First-principles data

- Fe5Pt4Pd (P2/m): PBEsol shortest distance between two atoms 2.637 Å
- BaYPt2 (P4/mmm), (110) surface plane, d_slab = 5.0 Å: HSE12 (remark: doubtful: it includes the strain energy of another functional's geometry) surface energy 0.7 J/m²
- Co3AgCu3 (P63mc): LDA (remark: doubtful: it includes the strain energy of another functional's geometry) formation energy 0.2 eV per atom
- Fe2Co3PtNi2 (Cmmm): r²SCAN lattice constant a 7.331 Å, lattice constant b 7.368 Å, lattice constant c 3.457 Å, density 10.69 g/cm³, mean distance to the nearest neighbour 2.501 Å, mean distance from Fe to its 12 nearest neighbours 2.548 Å
- CsNaMg2Bi2 (P4mm): PBEsol bulk modulus 17 GPa
- MgLaPd2 (R-3m): optB86b-vdW density of states within about 0.4 eV of the Fermi level 0.469 states/eV per atom
- Cs4Cl3Br (I4/mmm), neutral Cs vacancy (next to 2 Br and 4 Cl), 32-atom cell: PBEsol net spin moment of the cell 1 μB, largest spin moment on one atom 0.181 μB
- MgRh2 (Fd-3m), point defect Ca_{Mg}, substitution level 1/8: PET-OMat-S (machine-learned potential) substitution energy -0.4 eV
- gamma2-Mn5Al8, point defect Ta_{Mn} (next to 7 Al and 5 Mn), substitution level 1/10: r²SCAN density of states within about 0.4 eV of the Fermi level 0.508 states/eV per atom, spin polarisation near the Fermi level -18.61 %, net spin moment of the cell 26.1 μB, largest spin moment on one atom 3.400 μB
- TiNi2Si3 (I4/mmm), (101) surface plane, d_slab = 11.0 Å: r2SCAN+rVV10 density of states within about 0.2 eV of the Fermi level 0.423 states/eV per atom
- yttrium orthovanadate (I41/amd): HSE06+BSE binding energy of the lowest direct exciton 1.322 eV, energy of the lowest bright exciton 3.764 eV, refractive index at 589 nm with excitons 2.062 [experiment: refractive index = 1.98 (zircon type, at 589 nm, synthetic)]
- Sc3TiN4 (Cmmm), neutral N interstitial, 32-atom cell, from the pure elements: LDA (remark: doubtful: it includes the strain energy of another functional's geometry) formation energy 2.3 eV
- Hf3Co2Si2Ge (Cmc21): PBEsol formation energy -0.8 eV per atom
- Ta2NbGaN (Cmc21): PET-OMat-S (machine-learned potential) volume 15 Å³ per atom
- CrCo4Ga3 (P4/mmm), Sn substituting for Ga (14-fold site), 16.7% Sn: optB88-vdW density of states within about 0.4 eV of the Fermi level 0.701 states/eV per atom, net spin moment of the cell 7.88 μB, largest spin moment on one atom 1.631 μB
- Ba2Sr4Bi3O2 (I4/mmm): PBEsol density of states within about 0.4 eV of the Fermi level 0.575 states/eV per atom
- TiIrSi (Pnma), point defect Hf_{Ti}, with 25% hafnium: r²SCAN density of states within about 0.4 eV of the Fermi level 0.572 states/eV per atom
- aluminum tetraoxycarbide (Cmc21), (010) surface plane, d_slab = 8.6 Å: optB88-vdW ionization potential 5.7 eV
- YScAsSe (R3m), point defect Va_{As}^{0}, periodic cell with 28 atoms: PBEsol density of states within about 0.4 eV of the Fermi level 0.521 states/eV per atom
- HfTa5Mo4 (P4/mmm): HSE12 density of states within about 0.2 eV of the Fermi level 0.688 states/eV per atom
- ZrTe2 (R-3m), sheet, 2 layers: HSE06+D3(BJ) density of states within about 0.2 eV of the Fermi level 0.151 states/eV per atom
- Pd5Ag2Au (Cmmm): PET-MAD-S 1.6 (machine-learned potential) shear modulus (Hill average) 41.92 GPa, Young's modulus (Hill average) 114.5 GPa, highest zone-centre vibration of the computed cell 200.0 cm⁻¹, energy of mixing from Pd5Ag3 and Pd5Au3 in the Cmmm structure -6.829 meV/atom, Poisson's ratio (Hill average) 0.366, longitudinal speed of sound in a polycrystal 3.998 km/s
- Ta4FeCo (I422): PBEsol elastic constant C33 365.1 GPa, elastic constant C44 66.63 GPa, Poisson's ratio (Hill average) 0.364, longitudinal speed of sound in a polycrystal 4.653 km/s, transverse speed of sound in a polycrystal 2.150 km/s, elastic Debye temperature 291.5 K
- MgBiS2Br (C2/m): HSE06 shortest distance between two atoms 2.547 Å
- Re4Al11 (P-1), point defect C_{i}^{0}, periodic cell with 30 atoms: r2SCAN+D3(BJ)+SOC density of states within about 0.4 eV of the Fermi level 0.264 states/eV per atom
- Hf5TeSe7 (Cm): MACE-MPA-0 (machine-learned potential) transverse speed of sound in a polycrystal 1.991 km/s, elastic Debye temperature 227.2 K
- magnesium boron nitride (P63/mmc), point defect Hf_{Mg} (3-fold site), substitution level 1/18: LDA computed widest gap near the Fermi level 0.543 eV, computed gap between filled and empty levels 0.000 eV
- BaSrCu2Si2 (P-3m1), (11-20) surface plane, d_slab = 8.2 Å: HSE06 density of states within about 0.2 eV of the Fermi level 0.574 states/eV per atom
- Cu2HgSnSTe3 (Cm): r²SCAN lattice constant a 8.604 Å, lattice constant b 8.628 Å, lattice constant c 7.347 Å
- RuZn4 (I4/m), point defect Al_{Zn}, substitution level 1/20: r²SCAN density of states within about 0.4 eV of the Fermi level 0.345 states/eV per atom
- Zr3Sn, (001) film, thickness ≈ 10 Å: r²SCAN density of states within about 0.2 eV of the Fermi level 1.174 states/eV per atom
- Sc3RhAl3Sn2 (P-62m), (10-10) surface, 6.0 Å film: HISS work function 4.0 eV